Simulation summary

The (110) surface plane of cubic rhenium ditelluride (ReTe2) (Pa-3) (4.6 Å slab) was studied in DFT-PBEsol, where its surface energy equals 0.82 J/m2.

Within DFT (r2SCAN), the (11-20) surface plane of hexagonal ThCd2 (P6/mmm) (12.6 Å slab) is found to have a surface energy of 1.06 J/m2.

Within PBE+D3(BJ), a two-dimensional (2D) nanosheet of rhombohedral BiSbTe3 (R3m) (3-layer slab) (remark: doubtful) is found to have an electron affinity of 4.33 eV.

A neutral missing Pd atom (VPd) in cubic LiPdGa2 (Fm-3m) (32-atom supercell) was studied in DFT (r2SCAN), where its density of states within about 0.4 eV of the Fermi level equals 0.248 states/eV per atom.

Within DFT (r2SCAN), the (010) surface plane of orthorhombic TiGeO4 (Cmmm) (6.5 Å slab) is found to have an ionization energy of 8.22 eV.

Within DFT-PBE, trigonal ordered Sn0.2Si0.8C (P3m1) is found to have a lattice constant a of 3.194 Å and a lattice constant c of 13.16 Å.

Experiment gives W (Im-3m) a mean surface energy of 2.8 J/m² (crystal-vapor). Within WC, the (110) surface of W (Im-3m) (8.9 Å film) (remark: doubtful: it includes the strain energy of another functional's geometry) is found to have a surface energy of 3.52 J/m2.

Within HSE03, the (11-20) surface plane of trigonal In3PAsSb (P3m1) (4.4 Å slab) is found to have a calculated band gap of 1.93 eV.

The (010) surface plane of orthorhombic Ag2GeS3 (Cmc21) (3.5 Å slab) was studied in DFT-PBE, where its ionization energy equals 5.41 eV.

A neutral Hf vacancy in HfTe2 (P-3m1) (27-atom cell) was studied in DFT (r2SCAN), where its density of states within about 0.4 eV of the Fermi level equals 0.333 states/eV per atom.

Within DFT-PBE, a film, in (110) orientation, of Ge2N2O (≈9 Å thick, N → Sb substitution at the outermost N sites) is found to have a mean distance to the nearest neighbour of 1.931 Å, a height between the outermost atoms of 9.674 Å and a distance from a replaced site to the nearest atom of the rest of the film of 2.638 Å.

The (110) surface plane of tetragonal RuNiAl2 (P4/mmm) (6.3 Å slab) was studied in DFT (r2SCAN), where its calculated band gap equals 0.00 eV.

TiV3Co2Pd2Si4 (Pm) was studied in SevenNet-l3i5 (machine-learned potential), where its bulk modulus equals 183 GPa.

Within WC, the (111) surface plane of L12 Ni3Fe (4.1 Å slab) (remark: doubtful: it includes the strain energy of another functional's geometry) is found to have a surface energy of 2.33 J/m2.

Within GFN1-xTB (tight binding), trigonal SnSi3C2Ge2 (P3m1) is found to have a density of states within about 0.4 eV of the Fermi level of 0.111 states/eV per atom.

The (010) surface plane of orthorhombic ordered Hf0.5Ti0.5O2 (P21212) (7.6 Å slab) was studied in DFT-PBEsol, where its electron affinity equals 3.85 eV.